Simulation summary

We ran rev-vdW-DF2 on Nb2CuCS2 (space group P3m1) (-1.5% biaxial strain parallel to (11-20)) and found that its electronic DOS in a window of about ±0.2 eV centered on the Fermi energy is 0.270 states/eV per atom.